Simulation summary

r2SCAN run on IrRhGe₄(110) (#141), 6.2 Å thick film finished: DOS near EF (about ±0.2 eV) = 0.490 states/eV per atom
HSE06 run on GdCu, film with its surfaces parallel to the (110) planes, ~12 Å thick finished: DOS near EF (about ±0.2 eV) = 0.664 states/eV per atom, degree of spin polarisation around EF = 12.82 %, maximum local spin moment = 7.346 μB